formula & space group & system & theory & remark & result & lab value \\
\hline
As3 Ga2 In3 P2 & R3m & -0.5% biaxial strain in the (0001) plane & r2SCAN meta-GGA & - & strain perpendicular to the (0001) plane 0.266 % & - \\
Ca1 Ge2 O6 Pb1 & P4/mmm & on the lattice of SrPbGe2O6 & DFT (PBEsol) & - & mean nearest-neighbor separation 2.067 Å; mean Ca-site bond distance (CN = 12) 2.678 Å & - \\
Ag2TaNbO6 & P4/mmm & - & DFT (PBE) & - & heat of formation -1.92 eV/atom & - \\
rhombohedral perovskite LaAlO3 & - & - & vdW-DF-cx & - & theoretical VBM–CBM gap 3.84 eV & band gap 5.6 eV (perovskite) \\
Ag2 C1 Mg2 O1 & R3m & +1.6% biaxial strain in the (0001) plane, other dimensions held & DFT (PBEsol) & - & DOS near EF (about ±0.2 eV) 0.324 states/eV per atom; strain-induced change in total energy 3.493 meV per atom; mean biaxial stress (tension positive) 2.288 GPa & - \\
B2 Os2 Th1 & Fddd & +0.5% biaxial strain in the (010) plane & DFT (PBEsol) & - & volume 15.0 Å³/atom & - \\
Te2 Zr1 & P-3m1 & +1.5% biaxial strain in the (0001) plane, other dimensions held & DFT-LDA & - & lowest optical phonon frequency at Γ (imaginary shown as negative) 103.3 1/cm & - \\
Ga2SeS & - & sheet, +2% uniaxial strain along a shortest lattice vector, other dimensions held & PBE+D3(BJ) & doubtful & VBM depth below vacuum 5.82 eV & - \\